Computed values

| Crystal | Space group | Method | Remark | Heat of formation [eV atom⁻¹] |
|---|---|---|---|---|
| CsGeSbI6 | #149 | SevenNet-0 (machine-learned potential) | - | -0.79 |
| Y2ZrScSn4 | #8 | r2SCAN+SOC | - | -0.71 |
| half-Heusler ScPdBi | - | MS2 | - | -0.87 |
| ScTaP | #129 | PBEsol | - | -0.99 |
| ZnCdAl4O8 | C2/m | r2SCAN | - | -2.63 |
| Ba2Ag2SeTeCl2 | #99 | HSE06 | - | -1.63 |
| KYSe2 | R3m | WC | doubtful: it includes the strain energy of another functional's geometry | -1.76 |
| Na2Li2SrP2 | R-3m | PBEsol | - | -0.69 |
| ordered Ba0.5Ca0.5AgAs0.75P0.25 | #8 | r2SCAN | - | -0.90 |
| V4AuC2S | #187 | LDA | - | -0.67 |
| Zn2AgInTe4 | #121 | r2SCAN | - | -0.46 |
| CdCaTe2 | #123 | PBEsol | - | -0.91 |
| RuCu4Al5 | #123 | r2SCAN | - | -0.35 |
| VMnAl | #107 | r2SCAN | - | -0.21 |
| SrRu2As2 | #139 | TPSS | - | -0.63 |
| Mg4ZrAg | #123 | r2SCAN+rVV10 | - | -0.07 |